Calculated properties

formula, symmetry, theory, result
Cr3IrZr2, "Cmcm, orthorhombic", DFT (r2SCAN), Zr 4d PDOS at EF (states/eV/Zr atom) 0.70; Cr 3d PDOS at EF (states/eV/Cr atom) 0.71; Ir 5d PDOS at EF (states/eV/Ir atom) 0.42
F6K2Os, "P-3m1, trigonal", r2SCAN shifted to the HSE06 gap, calculated offset of the absorption onset above the band gap 0.05 eV; photon energy at which the direct absorption coefficient reaches 10 μm⁻¹ 6.77 eV; α at 589 nm (direct transitions only) 0.00 per μm; η_max of an ideal 0.5 μm thick solar cell (direct transitions only) 3.2 %
BaPdGe2, R-3m, DFT (r2SCAN), calculated bandgap energy 0.00 eV
Sr3Y2BiCu3FeO12, Amm2, r2SCAN+U, dNN(Fe–O) 1.89 Å; dNN(Cu–O) 1.91 Å; dNN(Bi–O) 2.09 Å; dNN(Y–O) 2.33 Å; dNN(Sr–O) 2.41 Å
Br2SiY2, "R-3m, rhombohedral", r2SCAN+rVV10, ab-plane effective electron mass 0.22 mₑ
Pd9Zn2Sb, P4/mmm, DFT (r2SCAN), density of states at the Fermi level 0.83 per eV per atom
MnRb6Se4, "P63mc, hexagonal", r2SCAN+rVV10, dNN(Mn–Se) 2.59 Å; dNN(Rb–Se) 3.37 Å
C10H8N4O14SYb2, "C2/c, monoclinic", r2SCAN+rVV10, n(O 2p) per atom summed over filled states 4.8; occupied O 2p band center relative to the valence band maximum -3.26 eV; n(N 2p) per atom summed over filled states 3.6; occupied N 2p band center relative to the valence band maximum -4.85 eV; n(H 1s) per atom summed over filled states 0.5; occupied H 1s band center relative to the valence band maximum -7.06 eV
IrLa6P2S3, "C2/m, monoclinic", r2SCAN+rVV10, interband contribution to ε2 at 0.5 eV 40; interband contribution to ε2 at 0.75 eV 23; interband contribution to ε2 at 1 eV 11; interband contribution to ε2 at 1.25 eV 7.0; interband contribution to ε2 at 1.5 eV 3.6; interband contribution to ε2 at 2 eV 2.3
PdGeTe, P213, DFT (r2SCAN), cell volume per atom 21.1 Å³ per atom
F8HgNa2Zn, "P-1, triclinic", DFT (r2SCAN), electron effective mass 37.00 mₑ
AlBRb2S4, "Fddd, orthorhombic", r2SCAN+rVV10, dNN(B–S) 1.97 Å; dNN(Al–S) 2.22 Å; dNN(Rb–S) 3.34 Å
C23H28N2O5, "C2, monoclinic", hybrid DFT (HSE06), calculated smallest valence-to-conduction band separation at the same k-point 5.09 eV; calculated Eg^SOC 4.81 eV
Pt2NbGe, Pmma, DFT (r2SCAN), Re(ε) at 633 nm -2.1; imaginary part of the dielectric constant at a wavelength of 633 nm 27
kesterite BeCu2Se4Sn, -, DFT (r2SCAN), "Pugh's ratio B/G 2.17; longitudinal wave velocity 4.47 km/s; transverse sound velocity 2.39 km/s; mean sound velocity vm 2.67 km/s; Debye temperature θD 285 K; κph,min 0.66 W/m-K"
Cu5Pd6Sn, "Cmmm, orthorhombic", DFT (r2SCAN), "plasma energy 4.46 eV; vF,rms 6.74 ×10⁵ m/s; resistivity–mean free path product (ρλ) 18.0 ×10⁻¹⁶ Ω m²; lowest plasma frequency ωp 4.21 eV; Drude plasma energy (maximum over directions) 4.80 eV; electrical resistivity times electron mean free path (ρ·λ) for transport along the best axis 15.5 ×10⁻¹⁶ Ω m²"
Mg2N4ScTa, "P2/m, monoclinic", DFT (r2SCAN), electron effective mass 0.38 mₑ
CoCu3Sc4, "P4/mmm, tetragonal", DFT (r2SCAN), net magnetization 0.07 Bohr magnetons per atom
V6PtIn, Pm-3, DFT (r2SCAN), net magnetization 0.00 Bohr magnetons per atom
Ba5Si2Te, I4/mcm, hybrid DFT (HSE06), calculated bandgap energy 0.00 eV
MnS5Sr2U, "Cmc21, orthorhombic", DFT (r2SCAN), net magnetization 0.00 Bohr magnetons per atom
CoS3Sb, "Pnma, orthorhombic", DFT (r2SCAN), modulus of rigidity 34.7 GPa; elastic modulus 84.4 GPa; Poisson's ratio σ 0.22; density 4.87 g/cm^3; bulk modulus −V(∂P/∂V) 45.6 GPa; universal elastic anisotropy (AU) 1.1
Sc5In, Cmmm, DFT (r2SCAN), n(Sc 3d) per atom summed over filled states 1.8; occupied Sc 3d band center relative to the Fermi level -1.01 eV; n(In 5s) per atom summed over filled states 1.3; occupied In 5s band center relative to the Fermi level -5.84 eV; n(In 5p) per atom summed over filled states 2.9; occupied In 5p band center relative to the Fermi level -1.93 eV
Cl8InNaPu2, "P2/m, monoclinic", r2SCAN+U, dNN(Pu–Cl) 2.67 Å; dNN(Na–Cl) 2.78 Å; dNN(In–Cl) 3.06 Å